Simulation summary

PBE predicts that orthorhombic SnMg₂S₄ (Pnma) has a longest Sn bond length in the first coordination shell of 2.432 angstrom. PBE predicts that SrSnO3 (Imma) (-0.75% biaxial strain in the (001) plane) has a longest Sn bond length in the first coordination shell of 2.078 angstrom and a relative change in the (001) interplanar spacing of 0.493 %. rev-vdW-DF2 predicts that β-SnF₂ (+2% uniaxial deformation along [100]) has a longest Sn bond length in the first coordination shell of 2.371 angstrom and a mean lateral strain ε_lat of -0.493 %. r2SCAN gives Sn3Si2 (Cm) (-3% biaxial strain in the (001) plane) a longest Sn bond length in the first coordination shell of 2.826 angstrom and a relative change in the (001) interplanar spacing of 2.100 %. PBEsol predicts that Sn4S5Se3 (Cm) (-1% biaxial strain in the (001) plane) has a longest Sn bond length in the first coordination shell of 2.700 angstrom and a relative change in the (001) interplanar spacing of 0.442 %. r2SCAN gives Sn5Ge4Si (Cm) (+2% uniaxial strain along [010]) a longest Sn bond length in the first coordination shell of 2.835 angstrom and a mean lateral strain ε_lat of -0.439 %. PBEsol gives monoclinic Sn₆Cu₅Pt (C2/m) (ε_biax = +1% in the (001) plane) a longest Sn bond length in the first coordination shell of 2.751 angstrom and a relative change in the (001) interplanar spacing of -0.891 %. PBEsol predicts that orthorhombic ordered SnS₀.₁₂₅Te₀.₈₇₅ (Pmmm) (ε_biax = -3% in the (100) plane) has a longest Sn bond length in the first coordination shell of 3.206 angstrom and a relative change in the (100) interplanar spacing of 2.211 %. r2SCAN predicts that orthorhombic Sn₃Ag₁₂Sb (Pmm2) has a longest Sn bond length in the first coordination shell of 3.061 angstrom. rev-vdW-DF2 predicts that monoclinic SnGe₃S₂Se₂ (Pm) (ε_biax = -0.8% in the (001) plane) has a longest Sn bond length in the first coordination shell of 2.756 angstrom and a relative change in the (001) interplanar spacing of 0.384 %. PBEsol predicts that orthorhombic GeSi₄C₄Sn (Imm2) (ε_biax = -3% in the (001) plane) has a longest Sn bond length in the first coordination shell of 2.135 angstrom and a relative change in the (001) interplanar spacing of 2.279 %. PBEsol predicts that orthorhombic SnAuNi₂ (Cmcm) (-1.2% uniaxial deformation along [100]) has a longest Sn bond length in the first coordination shell of 3.008 angstrom and a mean lateral strain ε_lat of 0.555 %. PBEsol gives orthorhombic SnTiSr₂O₆ (Pmm2) (at a pressure of 5 GPa) a longest Sn bond length in the first coordination shell of 2.033 angstrom and a volume change of -2.955 %. PBEsol gives CuSn4 (Ccce) (-3% uniaxial strain along [010]) a longest Sn bond length in the first coordination shell of 3.339 angstrom. PBEsol gives In3AuSn (Cm) (-2.4% biaxial strain in the (001) plane) a longest Sn bond length in the first coordination shell of 3.413 angstrom. PBE gives orthorhombic Sn₂PbSrO₆ (Amm2) (+1.5% uniaxial deformation along [010]) a longest Sn bond length in the first coordination shell of 2.144 angstrom and a mean lateral strain ε_lat of -0.354 %. PBEsol gives orthorhombic Sn₂Cu₃Ag₃ (Pmm2) (ε_biax = -0.5% in the (100) plane) a longest Sn bond length in the first coordination shell of 2.985 angstrom and a relative change in the (100) interplanar spacing of 0.567 %. PBE gives orthorhombic SnGeSi₂O₈ (Cmmm) (ε_biax = +0.8% in the (001) plane) a longest Sn bond length in the first coordination shell of 2.086 angstrom and a relative change in the (001) interplanar spacing of -0.471 %. r2SCAN gives orthorhombic Pb₂SnSiGe₄ (Amm2) a longest Sn bond length in the first coordination shell of 2.664 angstrom. PBEsol gives orthorhombic SnNiCu₂ (Amm2) a longest Sn bond length in the first coordination shell of 2.727 angstrom. PBE gives orthorhombic SnK₂Te₃ (Cmce) (ε_biax = -0.75% in the (010) plane) a longest Sn bond length in the first coordination shell of 2.867 angstrom and a relative change in the (010) interplanar spacing of 0.470 %. PBEsol gives SnSi5 (Imm2) (at 1.5 GPa) a longest Sn bond length in the first coordination shell of 2.575 angstrom and a volume change of -1.746 %. PBEsol gives monoclinic GeSi₃C₃Sn (C2) (ε_biax = +3% in the (001) plane) a longest Sn bond length in the first coordination shell of 2.517 angstrom and a relative change in the (001) interplanar spacing of -1.864 %. PBE predicts that orthorhombic ordered Sn₀.₅Ge₀.₅O₂ (Pmn2₁) (ε_biax = -1.6% in the (001) plane) has a longest Sn bond length in the first coordination shell of 2.107 angstrom and a relative change in the (001) interplanar spacing of 1.935 %. PBEsol gives orthorhombic ordered Si₀.₅Ge₀.₂₅Sn₀.₂₅ (Pmm2) a longest Sn bond length in the first coordination shell of 2.596 angstrom. PBE predicts that monoclinic ZrSnGe₂Si₂N₈ (Pm) (ε_biax = +1.5% in the (010) plane) has a longest Sn bond length in the first coordination shell of 2.068 angstrom and a relative change in the (010) interplanar spacing of -0.660 %. PBEsol gives Sn7Si3 (Imm2) (+1% biaxial strain in the (001) plane) a longest Sn bond length in the first coordination shell of 3.165 angstrom and a relative change in the (001) interplanar spacing of -1.261 %. PBEsol gives orthorhombic Sn₈PdPt (C222) a longest Sn bond length in the first coordination shell of 2.797 angstrom. r2SCAN+D3(BJ) predicts that triclinic H₁₂CuSnN₂O₆ (P1̄) has a longest Sn bond length in the first coordination shell of 2.094 angstrom. PBEsol gives monoclinic ordered Sn₀.₂₅Ge₀.₁₂₅Si₀.₆₂₅ (Cm) (+1.6% uniaxial deformation along [001]) a longest Sn bond length in the first coordination shell of 2.697 angstrom and a mean lateral strain ε_lat of -0.460 %. r2SCAN predicts that monoclinic Sn₂HgAu₉ (C2) (ε_biax = +1% in the (001) plane) has a longest Sn bond length in the first coordination shell of 3.222 angstrom and a relative change in the (001) interplanar spacing of -1.334 %. PBE gives orthorhombic SnTiBa₂O₆ (Pmm2) (at a pressure of 3 GPa) a longest Sn bond length in the first coordination shell of 2.104 angstrom and a volume change of -2.254 %.